Computed values

With PW91, we obtain for the (0001) C40 niobium disilicide surface [P6222] (6.6 Å thick film) a density of electronic states g(E) within roughly 0.2 eV on either side of the Fermi level of 0.900 states/eV per atom.